DFT results

| Formula | Space group | Method | Result | lab value |
|---|---|---|---|---|
| LuBiB₂O₆ | P2₁/c, no. 14 | r²SCAN | density 7.51 g/cm³; energy above competing phases 135 meV/atom; cohesive energy 6.13 eV/atom | - |
| Ac₂FeAlO₆ | P4/mbm, no. 127 | r2SCAN+U | density 8.68 g/cm³; energy above competing phases 9 meV/atom | - |
| Mg₂SbI | P-3m1, no. 164 | r2SCAN+rVV10 | density 4.15 g/cm³; energy above competing phases 39 meV/atom; cohesive energy 2.70 eV/atom | - |
| Mn₆Ir₂N | P4/mmm, no. 123 | r²SCAN | density 10.36 g/cm³; cohesive energy 4.71 eV/atom; states at Fermi level 0.386 per eV per atom | - |
| TlSrI3 | Cmcm | GGA-PBE | density 4.95 g/cm³; energy above competing phases 11 meV/atom; cohesive energy 2.81 eV/atom | - |
| Mo₂ClF₅ | I-4m2, no. 119 | r2SCAN+U | density 2.97 g/cm³ | - |
| CsTl2Cl6 | F-43m | r²SCAN | density 4.67 g/cm³; energy above competing phases 157 meV/atom; cohesive energy 2.53 eV/atom; states at Fermi level 0.75 per eV per atom | - |
| CsMgScTeSe₂ | Cmcm, no. 63 | r2SCAN+rVV10 | density 4.25 g/cm³; energy above competing phases 86 meV/atom; cohesive energy 4.00 eV/atom | - |
| BaPtCl₆ | F-43m, no. 216 | r²SCAN | density 4.04 g/cm³; cohesive energy 3.47 eV/atom | - |
| Gd₄AsP₂ | C2/c, no. 15 | r²SCAN | density 6.78 g/cm³; energy above competing phases 31 meV/atom; cohesive energy 5.17 eV/atom; states at Fermi level 0.32 per eV per atom | - |
| CaAg₂ | P6/mmm, no. 191 | r²SCAN | density 6.07 g/cm³; cohesive energy 2.86 eV/atom; states at Fermi level 0.35 per eV per atom | - |
| Na₃Cu₂SbO₆ | C2/m, no. 12 | r²SCAN | density 5.09 g/cm³; energy above competing phases 10 meV/atom; cohesive energy 4.01 eV/atom | - |
| 1T-NbTe2 | P-3m1 | r2SCAN+D4 | density 7.01 g/cm³; energy above competing phases 33 meV/atom; states at Fermi level 0.66 per eV per atom | NbTe2 (C2/m): density 7.6 g/cm³ |
| Lu2TeO6 | P321 | r²SCAN | density 8.09 g/cm³; energy above competing phases -86 meV/atom; cohesive energy 5.86 eV/atom | - |
| MnCl | R-3m, no. 166 | r²SCAN | density 3.47 g/cm³; energy above competing phases 166 meV/atom; cohesive energy 3.31 eV/atom | - |
| FeBe2H6 | Fm-3m | GGA-PBE | density 2.82 g/cm³; energy above competing phases 197 meV/atom; cohesive energy 2.78 eV/atom | - |